With PBE, we obtain for bismuth antimonide (Bi5Sb3) in R3m, #160 (ε_[11-20] = -0.8%, uniaxial) an energy relative to the unstrained cell of 0.349 meV/atom and a uniaxial stress, positive in tension of -0.427 GPa. Calculations on Ti2NbCo8Cu intermetallic in Pmm2, #25 (+1% isotropic strain within the (001) plane) with MACE-MPA-0 (machine-learned potential) yield an energy relative to the unstrained cell of 1.860 meV/atom and a mean in-plane stress, positive in tension of 2.377 GPa. Calculations on HfSiO4 in Fmmm, #69 (ε_[010] = -1.6%, uniaxial) with MACE-MPA-0 (machine-learned potential) yield an energy relative to the unstrained cell of 0.960 meV/atom and a uniaxial stress, positive in tension of -0.784 GPa. Calculations on ordered Si0.5Ge0.5 in Pm, #6 (-1% isotropic strain within the (001) plane) with PET-OMAD-S (machine-learned potential) yield an energy relative to the unstrained cell of 2.339 meV/atom and a mean in-plane stress, positive in tension of -1.793 GPa. Calculations on Hf5CN4 in R-3m (+0.75% biaxial strain in the (0001) plane) with SevenNet-0 (machine-learned potential) yield an energy relative to the unstrained cell of 1.502 meV/atom and a mean in-plane stress, positive in tension of 2.675 GPa. With SevenNet-0 (machine-learned potential), we obtain for MnFeNi2 intermetallic in Pmmm, #47 (+0.8% isotropic strain within the (001) plane) (remark: not the ground state) an energy relative to the unstrained cell of 1.145 meV/atom and a mean in-plane stress, positive in tension of 1.944 GPa. Calculations on scandium sulfide (Sc2S3) in C2/m, #12 (ε_[010] = -0.5%, uniaxial) with SevenNet-0+D3(BJ) (machine-learned potential) yield an energy relative to the unstrained cell of 0.154 meV/atom and a uniaxial stress, positive in tension of -0.489 GPa. Calculations on cobalt nickel silicide (Co3NiSi8) in C2/m, #12 (-0.5% isotropic strain within the (001) plane) with GFN1-xTB (tight binding) yield an energy relative to the unstrained cell of 0.337 meV/atom and a mean in-plane stress, positive in tension of -0.773 GPa. With GFN1-xTB (tight binding), we obtain for In3GaAl2P6 in P3m1 (+2.25% shear strain between [11-20] and [0001]) an energy relative to the unstrained cell of 1.015 meV/atom and a shear stress of 0.601 GPa. Calculations on cubic GeSe (+3% isotropic strain within the (001) plane) with revPBE yield an energy relative to the unstrained cell of 16.96 meV/atom and a mean in-plane stress, positive in tension of 3.552 GPa. Calculations on a sheet of AlN (-1.6% uniaxial strain along a shortest lattice vector) with PBE yield an energy relative to the unstrained cell of 3.913 meV/atom and a uniaxial stress, positive in tension of -1.857 N/m. With GFN1-xTB (tight binding), we obtain for ordered Sn0.125Si0.875 in Pm, #6 (-0.5% isotropic strain within the (001) plane) an energy relative to the unstrained cell of 0.590 meV/atom and a mean in-plane stress, positive in tension of -0.792 GPa.